Formula & Symmetry & System & Method & Remark & Substitution energy [eV] \\
\hline
NbWS3Se & P1 & Br substituting for Se (next to 2 Nb and 1 W), 1 in 4 & rVV10 & - & -0.61 \\
Ba$_2$ZrTiO$_6$ & #99 & substitutional Cl on the O site (Cl$_\text{O}$) (next to 2 Zr), sublattice concentration 1/24 & RPBE & doubtful: it includes the strain energy of another functional's geometry & 4.23 \\